Computed values

Task: estimate the RPBE on r²SCAN geometries result for Co impurity in NbSi₂ in P6₂22 (rich limits set by the pure elements or spontaneous vacancies, ignoring other compounds) (remark: the same calculation in r2SCAN missed its lab check).
Answer: equilibrium activation energy of diffusion by Si vacancies, from its most stable site (Nb-rich) 2.02 eV and equilibrium activation energy of diffusion by Si vacancies, from its most stable site (Si-rich) 3.69 eV

Task: estimate the PBEsol on r²SCAN geometries result for dissolved Bi in TiSi2 in Cmcm (rich limits set by the pure elements or spontaneous vacancies, ignoring other compounds) (remark: the same calculation in r2SCAN missed its lab check).
Answer: equilibrium activation energy of diffusion by Si vacancies, from its most stable site (Ti-rich) 0.31 eV and equilibrium activation energy of diffusion by Si vacancies, from its most stable site (Si-rich) 1.32 eV

Q: What does r2SCAN give for Ir impurity in TiSi in Pnma (rich limits set by the pure elements or spontaneous vacancies, ignoring other compounds) (remark: this method missed its lab check; this route is in doubt)?
A: The equilibrium activation energy of diffusion by Si vacancies, from its most stable site (Ti-rich) is 3.77 eV and the equilibrium activation energy of diffusion by Si vacancies, from its most stable site (Si-rich) is 5.86 eV.

Q: What does optB86b-vdW on r²SCAN geometries give for dissolved Pd in RhSi in Pnma (rich limits set by the pure elements or spontaneous vacancies, ignoring other compounds) (remark: the same calculation in r2SCAN missed its lab check)?
A: The equilibrium activation energy of diffusion by Si vacancies, from its most stable site (Rh-rich) is 2.60 eV and the equilibrium activation energy of diffusion by Si vacancies, from its most stable site (Si-rich) is 7.30 eV.

Task: estimate the optB86b-vdW on r²SCAN geometries result for Sn impurity in IrSi in Pnma (rich limits set by the pure elements or spontaneous vacancies, ignoring other compounds) (remark: the same calculation in r2SCAN missed its lab check; this route is in doubt).
Answer: equilibrium activation energy of diffusion by Si vacancies, from its most stable site (Ir-rich) 3.22 eV and equilibrium activation energy of diffusion by Si vacancies, from its most stable site (Si-rich) 5.14 eV

Task: estimate the PBEsol on r²SCAN geometries result for K impurity in MoSi₂ in I4/mmm (rich limits set by the pure elements or spontaneous vacancies, ignoring other compounds) (remark: the same calculation in r2SCAN missed its lab check; may not be converged with the cell's size; this route is in doubt).
Answer: equilibrium activation energy of diffusion by Si vacancies, from its most stable site (Mo-rich) 1.99 eV and equilibrium activation energy of diffusion by Si vacancies, from its most stable site (Si-rich) 2.90 eV

Task: estimate the optB86b-vdW on r²SCAN geometries result for Cu impurity in NiSi₂ in Fm-3m (rich limits set by the pure elements or spontaneous vacancies, ignoring other compounds) (remark: the same calculation in r2SCAN missed its lab check).
Answer: equilibrium activation energy of diffusion by Si vacancies, from its most stable site (Ni-rich) 1.71 eV and equilibrium activation energy of diffusion by Si vacancies, from its most stable site (Si-rich) 2.20 eV

Q: What does RPBE on r²SCAN geometries give for K impurity in ZrSi₂ in Cmcm (rich limits set by the pure elements or spontaneous vacancies, ignoring other compounds) (remark: the same calculation in r2SCAN missed its lab check)?
A: The equilibrium activation energy of diffusion by Si vacancies, from its most stable site (Zr-rich) is 0.75 eV and the equilibrium activation energy of diffusion by Si vacancies, from its most stable site (Si-rich) is 2.66 eV.

Q: What does RPBE on r²SCAN geometries give for Sb impurity in CoSi₂ in Fm-3m (rich limits set by the pure elements or spontaneous vacancies, ignoring other compounds) (remark: the same calculation in r2SCAN missed its lab check; this route is in doubt)?
A: The equilibrium activation energy of diffusion by Si vacancies, from its most stable site (Co-rich) is 2.62 eV and the equilibrium activation energy of diffusion by Si vacancies, from its most stable site (Si-rich) is 3.24 eV.